Calculated properties

zinc blende cupric oxide, external pressure of 1 GPa by MACE-MPA-0 (machine-learned potential) -> enthalpy relative to the P63/mmc phase -83.22 meV atom⁻¹
rubidium iodide (RbI) [P6_3/mmc], P = 1 GPa, initial structure: wurtzite by DFT-PBEsol -> enthalpy relative to the P63/mmc phase 101.3 meV atom⁻¹